1. ordered Ti₂Mo₀.₅W₀.₅C₂ (space group Pm, monoclinic): RPA@r²SCAN formation energy referenced to the R3m phases of Ti₂WC₂ and Ti₂MoC₂ -4.150 meV atom⁻¹